Simulation summary

Within RPA@r2SCAN, wurtzite AlAs [P63mc] is found to have an energy difference ΔE with respect to the zincblende phase of 5.05 meV atom⁻¹. Within GFN1-xTB (tight binding), ordered Si0.5Ge0.5 [Pmma] is found to have an energy difference ΔE with respect to the zincblende phase of -18.39 meV atom⁻¹. wurtzite MgSe [P63mc] was studied in MACE-MPA-0+D3(BJ) (machine-learned potential), where its energy difference ΔE with respect to the zincblende phase equals -1.44 meV atom⁻¹. Within RPA@r2SCAN, GaP [P-6m2] is found to have an energy difference ΔE with respect to the zincblende phase of 664.1 meV atom⁻¹.